Computed values

| Formula | Symmetry | System | Theory | Excess relaxation volume of the pair over the two separated defects combined [Å^3] | Greatest distance moved by a host atom [Å] | net Bader charge of tantalum [e] | Minimum Ta-Cu distance [Å] | off-center displacement of Ta [Å] | net Bader charge of hydrogen [e] |
|---|---|---|---|---|---|---|---|---|---|
| Cu | Fm-3m | Ta-H pair (Ta on Cu's site and interstitial H), 108-site supercell, 4.05 Å apart, sharing 1 host neighbour, H beside 6 Cu | r²SCAN | 0.2 | 0.07 | 1.16 | 2.58 | 0.02 | -0.29 |